Computed values

At the Boltzmann transport at a constant relaxation time (r2SCAN's bands fitted to HSE06's, with spin-orbit coupling) level, the bismuth copper telluride BiCuTe2 in P3m1 (temperature: 600, bands: hse06, doping: 19) shows a S (n_e = 10¹⁹ cm⁻³, T = 600 K, constant τ) of -9 μV K⁻¹, a conductivity mass of electrons (n = 10¹⁹ cm⁻³, T = 600 K) of 0.20 m0, a N_v*K* for 10¹⁹ electrons/cm³ at T = 600 K of 3.1, a maximum n-type power factor at 600 K (τ = 10 fs) of 16.8 μW/(cm K²), an n-type PF_max (best axis, 600 K, τ = 10 fs) of 20.6 μW/(cm K²) and an n-type PF_best/PF_worst at 600 K and the optimal doping for the best axis of 2.3.